Computed values

We ran HSE on Br on O's site in rutile SnO2 (P42/mnm) and found that its shortest Br–Sn separation, defect charge +1 is 2.42 Å and its Δr(Br) from the lattice site, q = +1 is 0.48 Å.

When Br_O in romarchite (SnO) is calculated with DD-RSH-CAM, the shortest Br–Sn separation, defect charge +1 is 2.73 Å and the Δr(Br) from the lattice site, q = +1 is 0.21 Å.